First-principles data

BiAg2Y5 (I4/mcm, tetragonal); r2SCAN+rVV10; net spin moment 0.00 μB per atom
Pd2Mg4Pr (P42/mnm, tetragonal); r2SCAN (remark: 4f moments left out); net spin moment 0.00 μB per atom
Mo12VIn11O48 (Cmmm, orthorhombic); r2SCAN+U (remark: the magnetic order is undecided); net spin moment 0.19 μB per atom
Ag20Au15Ga (Pmm2); r2SCAN; net spin moment 0.00 μB per atom
Au3SbN20O56 (P-1, triclinic); HSE06+D3; net spin moment 0.00 μB per atom
Ta31TiLi32O64 (P-6m2, hexagonal); r2SCAN; net spin moment 0.00 μB per atom
InZnAgTe3 (C2221, orthorhombic); HSEsol; net spin moment 0.00 μB per atom
Ga2CuGd (Cmcm, orthorhombic); BEEF-vdW; net spin moment 1.79 μB per atom
ScFeLi2O4 (I-4m2, tetragonal); r2SCAN+U; net spin moment 0.00 μB per atom
In2Pd2La (P21/m, monoclinic); r2SCAN; net spin moment 0.00 μB per atom
pilsenite (Bi4Te3); vdW-DF-cx; net spin moment 0.00 μB per atom
Ti6O2N (P-31m, trigonal); r2SCAN; net spin moment 0.00 μB per atom
HoAl3 (Pm-3m); r2SCAN (remark: 4f moments left out); net spin moment 0.00 μB per atom
InSbO3 (Pna21, orthorhombic); r2SCAN; net spin moment 0.00 μB per atom
La2CoSn4 (Amm2); r2SCAN; net spin moment 0.00 μB per atom
Sr3Pd3In (Cmcm); r2SCAN; net spin moment 0.00 μB per atom
Sr8P5F (P1, triclinic); r2SCAN+rVV10; net spin moment 0.00 μB per atom
Ag8Hg3Ge4MoO16 (C2, monoclinic); r2SCAN; net spin moment 0.00 μB per atom
MoTi4C4 (I4/m, tetragonal); r2SCAN; net spin moment 0.00 μB per atom
Ni8LaP2 (C2/m, monoclinic); r2SCAN; net spin moment 0.00 μB per atom
HgPbAg2Te2Se2 (C2, monoclinic); HSE06+D3; net spin moment 0.00 μB per atom
Sr2CaAlO4F (Fmmm); r2SCAN; net spin moment 0.00 μB per atom
TlGeF5 (C2/c); r2SCAN; net spin moment 0.00 μB per atom
AuBa (Pnma, orthorhombic); r2SCAN; net spin moment 0.00 μB per atom
Nb8Ta7HfC16 (P-1, triclinic); r2SCAN; net spin moment 0.00 μB per atom
RbO3 (P21); r2SCAN (remark: the magnetic order is undecided); net spin moment 0.25 μB per atom
Cd2GeS4 (I-4, tetragonal); r2SCAN; net spin moment 0.00 μB per atom
Ga2PtDy (Cmcm, orthorhombic); r2SCAN (remark: 4f moments left out); net spin moment 0.00 μB per atom
Sm2Pd2Cd (P4/mbm); r2SCAN+rVV10 (remark: 4f moments left out); net spin moment 0.00 μB per atom
BiSnPd2 (Pmmn, orthorhombic); r2SCAN+rVV10; net spin moment 0.00 μB per atom
AlRu2Ge (Fm-3m, cubic); r2SCAN; net spin moment 0.00 μB per atom
BaSrTi2O6 (BST50) (P4/mmm, tetragonal); r2SCAN+rVV10; net spin moment 0.00 μB per atom